Calculated properties

PET-OMAD-S (machine-learned potential) gives hexagonal ScS in P6_3/mmc, #194 a G_VRH of 54.98 GPa, an E_Hill of 138.8 GPa, an elastic stiffness constant C11 of 142.7 GPa, an elastic stiffness constant C12 of 49.40 GPa, an elastic stiffness constant C13 of 85.46 GPa and an elastic stiffness constant C33 of 169.2 GPa.

RS-DDH gives Sn5PbO8 in P-1 a calculated band gap of 2.19 eV.